Simulation summary

Within HSE06, Ru2Al3Ga (space group C2) is found to have a mean distance from Al to its 10 nearest neighbours of 2.642 Å and a mean distance from Ga to its 10 nearest neighbours of 2.644 Å.
W2AlGe3 (space group Amm2) was studied in r2SCAN, where its mean distance from Al to its 10 nearest neighbours equals 2.720 Å.